We ran DFT (r2SCAN) on In₃MnP₃Se in #160 and found that its formation enthalpy is -0.49 eV per atom.
When CaO₅Ti₂ in #63 is calculated with DFT (r2SCAN), the formation enthalpy is -3.33 eV per atom.
When Cs2PbZnF6 in Fm-3m is calculated with hybrid DFT (HSE06), the formation enthalpy is -2.61 eV per atom.
When CoMnVO4 in Cm is calculated with r2SCAN+U, the formation enthalpy is -1.96 eV per atom.